TPSS predicts that Nb1 Pd1 Pt1 Ti3 in I4/mmm (remark: doubtful: it includes the strain energy of another functional's geometry) has an enthalpy of mixing ΔH_mix from the P4/mmm end members Ti3NbPd2 and Ti3NbPt2 of -14.62 meV/atom.
GGA-PBEsol gives Nb2 Pd3 Pt1 Ti6 in I4mm (remark: doubtful: the cell and its end members may not have kept one structure) an enthalpy of mixing ΔH_mix from the P4/mmm end members Ti3NbPd2 and Ti3NbPt2 of -7.442 meV/atom.